DFT results

Formula, Symmetry, Case, Method, Result, observed
zinc-blende cadmium sulphide, "F4̄3m, No. 216", "+3% [110] uniaxial strain, lateral dimensions fixed", LDA, average electron effective mass 0.10 m_0, unstrained CdS (phase not stated): electron mass 0.21 m_e (weighted average over directions)
Fr₂NiH₄, "I4/mmm, No. 139", -, PBEsol, C33 27.91 GPa; C44 5.68 GPa; polycrystalline Poisson's ratio ν (Hill average) 0.331; longitudinal sound speed in the polycrystalline material 1.954 km s⁻¹; vt (polycrystal) 0.983 km s⁻¹; elastic Debye temperature θD 115.4 K, -
Ag₅Si, "P6̄2m, No. 189", -, PBEsol, average volume per atom 16.2 Å3/atom, -
LaIBr, P21/m, -, rev-vdW-DF2, formation enthalpy -1.89 eV per atom, -